{"formula": "Sn₂Pb₂GeSTe₄", "sg": "Imm2", "xc": "PBEsol", "formation energy [eV/atom]": -0.30}
{"formula": "Y6In2C", "sg": "Fm-3m", "xc": "optB88-vdW", "remark": "doubtful: it includes the strain energy of another functional's geometry", "formation energy [eV/atom]": -0.50}
{"formula": "Cs₃CoH₆", "sg": "Fm3̄m", "xc": "MS-B86bl", "remark": "doubtful: it includes the strain energy of another functional's geometry", "formation energy [eV/atom]": -0.14}
{"formula": "La4Co2Zn2Cd", "sg": "P2/m", "xc": "PBEsol", "formation energy [eV/atom]": -0.22}
{"formula": "CdSnAsSb", "sg": "Cc", "xc": "PBEsol", "formation energy [eV/atom]": -0.03}
{"formula": "Sr₆ZnBi₂", "sg": "P6̄2m", "xc": "BEEF-vdW", "remark": "doubtful: it includes the strain energy of another functional's geometry", "formation energy [eV/atom]": -0.52}
{"formula": "Ba₃Sr₂In₄", "sg": "P3̄m1", "xc": "PBEsol", "formation energy [eV/atom]": -0.40}
{"formula": "ordered CsCuCdSe₁.₅S₀.₅", "sg": "Cm", "xc": "LDA", "formation energy [eV/atom]": -0.67}
{"formula": "Ga₆Al₄As₃NP₆", "sg": "C2", "xc": "PET-OMAD-S (machine-learned potential)", "formation energy [eV/atom]": -0.43}
{"formula": "YScPt₂", "sg": "Fm3̄m", "xc": "PBEsol", "formation energy [eV/atom]": -1.14}
{"formula": "ordered Ba₀.₅Sr₀.₅Mg₅Ni₂", "sg": "C2/m", "xc": "SCAN+rVV10", "remark": "doubtful: it includes the strain energy of another functional's geometry", "formation energy [eV/atom]": -0.08}
{"formula": "Ta₂TiNb₃Mo₁₀", "sg": "Amm2", "xc": "PBEsol", "formation energy [eV/atom]": -0.13}
{"formula": "RbMgAgTe₂", "sg": "I4̄m2", "xc": "PBEsol", "formation energy [eV/atom]": -0.75}
{"formula": "Zr₄VN₄", "sg": "I4/m", "xc": "r²SCAN", "formation energy [eV/atom]": -1.66}
{"formula": "Nb₂Rh₃Zn", "sg": "P4/mmm", "xc": "r²SCAN", "formation energy [eV/atom]": -0.48}
{"formula": "Nb4Pd7Pt5", "sg": "Cm", "xc": "PET-OMat-S (machine-learned potential)", "formation energy [eV/atom]": -0.56}